First-principles data

Compound & System & Theory & Remark & Change in adsorption energy from the clean surface (positive if weaker) [eV] \\
\hline
atomic O adsorbed on Ru(0001) precovered with 1.3 hfac per nm² & 1.59 nm² cell, hfac: hexafluoroacetylacetonate & RPBE//rev-vdW-DF2 & the same calculation in rev-vdW-DF2 missed its lab check on clean surfaces; the clean surface's cell may differ in width & -0.07 \\